First-principles data

H interstitial in low-density amorphous InGaZnO4 (5.53 g/cm³), 168-atom sample no. 2 by r2SCAN + transition-state theory (remark: a learned potential made the glass; the activation energy is too high, to judge by measurements) => log10 of the Arrhenius prefactor of the diffusivity in cm²/s for charge +1 between 100 and 400 °C -2.5